DFT results

* Ti2SbTe in P-6m2: GGA-PBEsol magnetic moment 0.00 μB/atom
* w-aluminium nitride: HSE06, of the electrons alone, at long wavelengths optical birefringence 0.044, RI 2.035 [experiment: refractive index = 2.15 (infrared)]
* hexagonal ZrF₃ (zirconium(III) fluoride) in #193: rev-vdW-DF2 formation enthalpy -3.27 eV atom⁻¹ [experiment: ZrF3 (phase not stated): formation enthalpy = -3.7353 eV/atom]
* orthorhombic Ba-Mg-Ga compound BaMgGa in #62: r²SCAN density 4.30 g/cm³, energy above the convex hull of competing phases 47 meV per atom, cohesion energy 2.52 eV atom⁻¹, Fermi-level density of states 0.86 per eV per atom
* monoclinic Hg₂Zn₃(CN)₄Cl₂ in #8: r²SCAN+rVV10 average volume per atom 26.3 Å³/atom
* tetragonal BeAl₂Po₄ in #82: r²SCAN+rVV10 formation enthalpy -0.23 eV atom⁻¹
* orthorhombic NaHf₂N₃ (sodium hafnium nitride) in #71: GGA-PBEsol calculated energy band gap 0.78 eV
* trigonal Cs₃Sb₂Br₉ (caesium antimony bromide) in #164: r²SCAN+rVV10 quadrupole coupling eQV_zz of ¹²¹Sb 1.74 mm/s
* InGaSe2 in Cm: rev-vdW-DF2 formation enthalpy -0.48 eV atom⁻¹
* Bi2HgI2 in R-3m: vdW-DF3-opt2 average volume per atom 35.8 Å³/atom
* tetragonal BrF₅ (bromine(V) fluoride) in #79: r²SCAN magnetic moment 0.00 μB/atom
* hexagonal In₂Sb(PO₄)₃ in #173: r²SCAN average volume per atom 13.5 Å³/atom
* cubic perovskite barium lithium hydride: r²SCAN+rVV10 calculated minimum direct band gap 3.14 eV
* layered perovskite Sr₂MoO₄ in #139: r²SCAN average volume per atom 14.2 Å³/atom
* cubic Li₂PtTe (lithium platinum telluride) in #216: r²SCAN+rVV10 solar-weighted absorptance of a planar surface 63 %
* wurtzite lithium fluoride in #186: r²SCAN density 2.19 g/cm³, energy above the convex hull of competing phases 32 meV per atom, cohesion energy 4.37 eV atom⁻¹ [experiment: LiF (Fm-3m): density = 2.638 g/cm³ (single crystal, 298 K), cohesive energy = 203.8 kcal/mol]